Simulation summary

| Crystal | System | Theory | Remark | Interatomic distance from the attacked Si center to the leaving-group C [angstrom] | Distance between the attacked Si and the Cl of the molecule [angstrom] | Separation between the incoming molecule's Cl and the transferred H [angstrom] | d(C_leaving–H_transferred) [angstrom] |
|---|---|---|---|---|---|---|---|
| hydrogen-free a-SiOC containing 9 at.% carbon (Si42C10O64 cell) | reaction Si-C + HCl → Si-Cl + H-C of one molecule with one Si-C bond, at one 1.97 Å bond picked for a low transition state, with the attacked Si bonded to 2 O and 2 C, and the leaving C to 4 Si at angles of 84°, 104° and 129° to the bond, in the product | r2SCAN+rVV10 | the glass is a bond-switching model | 3.13 | 2.15 | 2.02 | 1.10 |